Crystal; Space group; Method; Result; experiment
In2Te (indium telluride); P-3m1; PBEsol + SOC; "Eliashberg coupling constant λ 0.61; share of the total EPC constant due to the three lowest-frequency phonon branches 52 %; T_c 1.1 K; anisotropic superconducting transition temperature 1.1 K; superconducting transition temperature from the McMillan formula 1.3 K; Tc (Allen-Dynes) 1.3 K"; -
WMo3; P2/m; r²SCAN; "Eliashberg coupling constant λ 0.37; share of the total EPC constant due to the three lowest-frequency phonon branches 26 %; T_c 0.23 K; anisotropic superconducting transition temperature 0.35 K; superconducting transition temperature from the McMillan formula 0.26 K; Tc (Allen-Dynes) 0.27 K"; -
Co-Pd compound Co2Pd; I4/mmm; PBEsol; "minority-spin electron-phonon coupling constant λ 0.57; transport EPC parameter in the minority spin channel 0.60"; -
Ba-Au compound BaAu5; P6/mmm; r²SCAN; "Eliashberg coupling constant λ 0.71; share of the total EPC constant due to the three lowest-frequency phonon branches 45 %; T_c 1.8 K; anisotropic superconducting transition temperature 1.9 K; superconducting transition temperature from the McMillan formula 2.0 K; Tc (Allen-Dynes) 2.0 K"; superconducting temperature = 0.7 K